ZnIn2Te4 (zinc indium telluride) (space group I-4) by r2SCAN → enthalpy of formation -0.51 eV atom⁻¹
Cd(OH)2 (space group P31m) by r2SCAN+D4 → enthalpy of formation -1.15 eV atom⁻¹ [expt.: Cd(OH)2 (P-3m1): formation enthalpy = -560.7 kJ/mol, or -1.162 eV/atom (298 K, precipitate)]
ScFe4P2 (space group P42/mnm) by PBE → enthalpy of formation -0.72 eV atom⁻¹
LiSc3Al3Si2 (lithium scandium aluminum silicide) (space group P-62m) by PBE → enthalpy of formation -0.55 eV atom⁻¹
CH10O4N2S2 (space group P1), spin-restricted by r2SCAN+D4 → enthalpy of formation -0.63 eV atom⁻¹
ReMn3H2 (rhenium manganese hydride) (space group P-3m1), spin-restricted by PBE → enthalpy of formation 0.00 eV atom⁻¹
InTaF6 (indium tantalum fluoride) (space group R-3) by r2SCAN → enthalpy of formation -3.13 eV atom⁻¹
BaCuScSe3 (barium copper scandium selenide) (space group Cmcm) by PBE → enthalpy of formation -1.50 eV atom⁻¹
SrSiF6 (space group F-43m) by PBE → enthalpy of formation -3.46 eV atom⁻¹
LiSb3O8 (space group C2/m) by LDA → enthalpy of formation -1.78 eV atom⁻¹
TlPd2Se3 (thallium palladium selenide) (space group P-3m1) by PBE → enthalpy of formation -0.40 eV atom⁻¹
intermetallic Hf3Ta5Rh10Al2 (space group P4/mmm) by PBE → enthalpy of formation -0.70 eV atom⁻¹
LaNi4P3 (space group P4/mmm) by r2SCAN → enthalpy of formation -0.83 eV atom⁻¹
VN2Br2 (space group Immm) by HSE06+D3 → enthalpy of formation -0.83 eV atom⁻¹
KMnNi3As3 (potassium manganese nickel arsenide) (space group Cmcm) by r2SCAN+rVV10 → enthalpy of formation -0.31 eV atom⁻¹
Ag2Pd3O8 (space group C2/m) by r2SCAN → enthalpy of formation -0.34 eV atom⁻¹